Calculated properties

We ran PBEsol on MgSn2S3 (space group I4/mmm) and found that its elastic constant C11 is 101.0 GPa, its elastic constant C12 is 53.75 GPa, its elastic constant C13 is 20.71 GPa, its elastic constant C33 is 88.64 GPa and its elastic constant C44 is -15.72 GPa.
We ran r2SCAN on Sr2PdCu (space group R3m) (-1% biaxial strain in the (11-20) plane) and found that its lowest optical phonon at the zone centre (negative if imaginary) is 72.78 cm⁻¹.
We ran AM05 on Ag3SbTe3 (space group R3c) and found that its calculated band gap is 0.49 eV.
We ran PET-OMat-S (machine-learned potential) on PbSi8C (space group R3m) and found that its formation energy is 0.36 eV per atom.
When Ca2PbBr6 (space group C2/m) is calculated with r²SCAN+rVV10, the hole mass (harmonic mean over directions) is 1.488 m_e.
When MnNiPtAl intermetallic (space group F-43m) is calculated with RPA@PBEsol (remark: doubtful: it includes the strain energy of another functional's geometry), the formation energy is -0.64 eV per atom.
When ordered Ba0.5Ca0.5Mg (space group P4/mmm) is calculated with MS0, the formation energy is -0.01 eV per atom.
When VMoGe4 (space group C2/m) is calculated with r2SCAN, the density is 8.197 g/cm³, the mean distance to the nearest neighbour is 2.654 Å, the lattice constant a is 8.827 Å, the lattice constant b is 3.292 Å, the lattice constant c is 6.570 Å and the β of the conventional cell is 111.8 °.
When CdHg2STe2 (space group Cm) is calculated with Stillinger-Weber (force field), the shear modulus (Hill average) is 18.05 GPa, the Young's modulus (Hill average) is 48.12 GPa, the Poisson's ratio (Hill average) is 0.333, the longitudinal speed of sound in a polycrystal is 3.152 km/s, the transverse speed of sound in a polycrystal is 1.578 km/s and the elastic Debye temperature is 168.5 K.
When In2Br4ICl (space group Cm) is calculated with rVV10 (remark: doubtful), the hole mass (harmonic mean over directions) is 2.362 m_e.
When sodium gold selenide (Na3AuSe2) (space group R-3c) is calculated with PET-OMat-S (machine-learned potential), the elastic constant C44 is 9.76 GPa, the Poisson's ratio (Hill average) is 0.289, the longitudinal speed of sound in a polycrystal is 2.961 km/s, the transverse speed of sound in a polycrystal is 1.611 km/s and the elastic Debye temperature is 178.9 K.
When AlGa2BP4 (space group P3m1) (+3% biaxial strain in the (10-10) plane) is calculated with HSE06 (remark: without LO-TO splitting), the highest zone-center phonon frequency is 675 cm⁻¹.
When yttrium hafnium zirconium nitride (Y4HfZrN6) (space group C2/m) is calculated with HSE06, the bulk modulus is 204 GPa.
When Ba2Al intermetallic (space group I4/mmm) is calculated with PET-MAD-S 1.6 (machine-learned potential), the lowest optical phonon at the zone centre (negative if imaginary) is 55.08 cm⁻¹.
When Sc3TiSn2N2 (space group P3m1) is calculated with WC (remark: doubtful: it includes the strain energy of another functional's geometry), the formation energy is -1.38 eV per atom.
When WNb intermetallic (space group P42/mmc) is calculated with PBEsol, the volume is 16.8 Å³ per atom.
When LuLiSiCO6 (space group R3) is calculated with r2SCAN, the volume is 11.5 Å³ per atom.
When RbKO6 (space group C2/m) is calculated with AM05, the density of states within about 0.2 eV of the Fermi level is 1.635 states/eV per atom.
We ran PBEsol on Mg4La2AlInO2 (space group I4/mmm) (remark: without LO-TO splitting) and found that its highest zone-center phonon frequency is 431 cm⁻¹.
We ran HSE06 on ScCo4Zn intermetallic (space group F-43m) (+4.5% uniaxial strain along [111]) and found that its density of states within about 0.2 eV of the Fermi level is 0.383 states/eV per atom, its spin polarisation near the Fermi level is 2.52 %, its largest spin moment on one atom is 2.103 μB, its energy relative to the unstrained cell is 12.29 meV/atom and its uniaxial stress, positive in tension is -0.408 GPa.
We ran PBEsol on silver aluminum sulfide (AgAlS2) (space group P3m1) (+3% biaxial strain in the (0001) plane) and found that its calculated band gap is 1.71 eV. In the lab, unstrained AgAlS2 (chalcopyrite, I-42d) shows a band gap of 3.13 eV.
When Zr8Pt2AgAu intermetallic (space group I4/mmm) (-1.6% biaxial strain in the (100) plane) is calculated with r2SCAN (remark: without LO-TO splitting), the highest zone-center phonon frequency is 238 cm⁻¹.
We ran PET-OMat-S+D3(BJ) (machine-learned potential) on IO2F (space group Cc) (+2% biaxial strain in the (010) plane) and found that its volume is 16.7 Å³ per atom.
We ran PBEsol on sodium mercury fluoride (Na2HgF5) (space group P4/mmm) and found that its lowest optical phonon at the zone centre (negative if imaginary) is -140.4 cm⁻¹.
When ordered InP0.25Sb0.75 (space group P3m1) is calculated with PBEsol, the lowest optical phonon at the zone centre (negative if imaginary) is 26.90 cm⁻¹.
When Rb2NaInF6 (space group I4/m) is calculated with r2SCAN (remark: doubtful), the static dielectric constant is 7.4.
When ordered Ba2Mg0.5Zn0.5 (space group P4/mmm) is calculated with HSE06, the bulk modulus is 13 GPa.
We ran vdW-DF-C09 on barium manganese arsenide (BaMnAs) (space group P4/nmm) and found that its volume is 25.2 Å³ per atom.
We ran HSE06 on Ca3GeO5 (space group P-43m) and found that its volume is 14.4 Å³ per atom.
When CsZn4BiAs2 (space group P4/mmm) (+2% uniaxial strain along [001]) is calculated with LDA, the volume is 23.7 Å³ per atom.
When Al3BN2As2 (space group P3m1) (on the lattice of Al3BN2P2) is calculated with HSE06, the calculated band gap is 0.00 eV.
When cesium silver rhodium fluoride (Cs2AgRhF6) (space group Fm-3m) is calculated with PBEsol, the Poisson's ratio (Hill average) is 0.358, the longitudinal speed of sound in a polycrystal is 3.570 km/s, the transverse speed of sound in a polycrystal is 1.679 km/s and the elastic Debye temperature is 219.2 K.